α-cristobalite SiO2(101) with 2.4 OSiMe3 and 2.4 OH per nm², N atom (in a molecule with no bond to the surface; bonded to H, N and C; donating an H bond to O) of intact adsorbed benzotriazole, coverage 0.61 per nm² by r2SCAN+rVV10 (remark: one of several forms of this termination) → bond length N-H 1.01 Å, bond length N-N 1.35 Å, bond length N-C 1.35 Å, hydrogen-bond length from H to its acceptor (donated to O) 2.16 Å, height above the adsorbate-free surface's top heavy atom -1.5 Å
cubic diamond (Fd-3m) with 0.781% substitution of C by Bi (dopant density 1.4×10²¹ cm⁻³), periodic array of neutral dopants, at the undoped r2SCAN lattice, no spin-orbit coupling by DFT-r2SCAN (remark: not checked against measurements; its carriers are neither clearly free nor bound) → shift on doping of the lowest level into which the conduction band edge splits -0.126 eV, spectral weight of the lowest level into which the conduction band edge splits 47 %, shift on doping of the second-lowest level into which the conduction band edge splits -0.076 eV, spectral weight of the second-lowest level into which the conduction band edge splits 46 %
Ge in Fd-3m, Pt_Ge at the 90° Shockley partial, Burgers vector 1/6⟨112⟩, line along ⟨110⟩, glide plane (111), core structure: glide set, with the single-period reconstruction, one defect per 16.1 Å of line by DFT-r2SCAN (remark: this method missed its lab check in Si; the clean core has a lower form, which was corrected for) → binding energy to the dislocation (positive if they attract, charge 0) 1.21 eV, binding energy to the dislocation (positive if they attract, charge -1) 1.27 eV
InP(100)-(2×2), ending in P dimers with one H each, band of the bend of PH bonded to two In and P (the higher in wavenumber of 2 such; 4 modes per cell), 1.4 nm² cell by rev-vdW-DF2 (remark: not checked against measurements) → infrared intensity (per cell, field normal to the surface) 0.9 km/mol